First-principles data

According to r2SCAN+rVV10//rev-vdW-DF2, the elementary step Ta(CH3O)4(NH3)* → Ta(CH3O)4(NH2)* + H* on the N-terminated (10-11) surface of ε-phase TaN (remark: the same calculation in rev-vdW-DF2 missed its lab check) has a transition-state energy relative to the adsorbed reactant of 0.99 eV.